DFT results

compound & space group & functional & result \\
\hline
MnP4O11 & Cmme & r²SCAN+U+rVV10 & formation energy -2.20 eV per atom \\
CdZnHf4N3 & P3m1 & r2SCAN & bulk modulus 161 GPa \\